First-principles data

r2SCAN+DMFT at 600 K with no U on the anions run on Ni5(SeO3)4Br2 (P-1) finished: DMFT solar absorptance of a 200 nm film = 0.1 %, absorption coefficient at a wavelength of 633 nm from dynamical mean-field theory = 0.0 per μm, reflectance at a wavelength of 633 nm from dynamical mean-field theory = 12 %